{"formula": "Br1 Cl2 In4 N3", "sg": "Cm", "xc": "DFT-PBEsol", "remark": "doubtful: the cell and its end members may not have kept one structure", "energy of mixing from In4N3Cl3 and In4N3Br3 in the Cm structure [meV/atom]": -1.053}